[transition-state theory on r2SCAN+rVV10] single silver adatom on a bare InP(110) surface (remark: this method missed its lab check on barriers): rate per path of hopping in the easiest direction (25 °C) = 4.3e+07 s⁻¹, rate per path of hopping in the easiest direction (100 °C) = 3.4e+08 s⁻¹, rate per path of hopping in the easiest direction (250 °C) = 3.7e+09 s⁻¹, rate per path of hopping in the easiest direction (400 °C) = 1.4e+10 s⁻¹